Simulation summary

Compound & Symmetry & Theory & Remark & Result \\
\hline
NiSn2 & I4/mcm & r2SCAN & - & ρ_calc 8.73 g/cm³; decomposition energy ΔE_d (compound minus competing phases) 114 meV/atom; E_coh per atom 3.75 eV per atom; N(E_F) 0.43 per eV per atom \\
BaInAl3 & I4mm & r2SCAN & - & net spin moment 0.0 μB per atom \\
SrBe3P3 & Pm-3n & r2SCAN & - & ρ_calc 2.98 g/cm³; decomposition energy ΔE_d (compound minus competing phases) 88 meV/atom; N(E_F) 0.13 per eV per atom \\
MgInCl3 & Pm-3m & r²SCAN+rVV10 & - & ΔE_f -1.7 eV per atom \\
Ra2CuScO4 & P4/mmm & r2SCAN & - & electron effective mass m* 1.94 m_e \\
Na3La3Sn2Se8 & C2 & r2SCAN & - & electron effective mass m* 0.35 m_e \\
Cs2GeI4 & Fmm2 & r²SCAN+rVV10 & - & ρ_calc 4.35 g/cm³; decomposition energy ΔE_d (compound minus competing phases) 14 meV/atom; E_coh per atom 2.80 eV per atom \\
Ag2PbSeI2 & R3m & r2SCAN & - & ρ_calc 6.41 g/cm³; decomposition energy ΔE_d (compound minus competing phases) 51 meV/atom; E_coh per atom 2.66 eV per atom \\
H2OF3 & C2 & r²SCAN+rVV10 & - & theoretical minimum direct energy gap 3.89 eV \\
NaTaSe2 & P6_3/mmc & r2SCAN & - & ΔE_f -1.1 eV per atom \\
BaSrNb2O6 & Fm-3m & r2SCAN & - & ρ_calc 6.24 g/cm³; decomposition energy ΔE_d (compound minus competing phases) 6 meV/atom; E_coh per atom 6.47 eV per atom; N(E_F) 0.24 per eV per atom \\
MgSb2Po2I4 & P3m1 & HSE06+D3 & - & ΔE_f -0.5 eV per atom \\
Rb6HgSe4 & P6_3mc & r²SCAN+rVV10 & without LO-TO splitting & highest Γ-point phonon frequency 153 cm^-1 \\
Y2CF2 & P-3m1 & QSGW with the vertex & - & QP energy gap at the vertex-corrected QSGW level 2.37 eV; E_g^dir (QSGW + vertex) 2.44 eV \\
LiNiSb & P-43m & r2SCAN & - & average volume per atom 17 Å³/atom \\
Tl2SnP2S6 & P-3 & rev-vdW-DF2 & - & net spin moment 0.0 μB per atom \\